Simulation summary

G0W0+BSE predicts that CsAlSe2 (C2/c, monoclinic) has a real part of the complex refractive index at 589 nm with excitonic effects of 2.032. HSE06+BSE predicts that SrCaAl2Si2O8F2 (C2, monoclinic) has a real part of the complex refractive index at 589 nm with excitonic effects of 1.751. HSE06+BSE gives InAl2N3 (P-3m1, trigonal) (-0.8% uniaxial strain along [11-20]) a real part of the complex refractive index at 589 nm with excitonic effects of 2.494. G0W0+BSE predicts that BiNbO4 (P2/c, monoclinic) has a real part of the complex refractive index at 589 nm with excitonic effects of 2.625.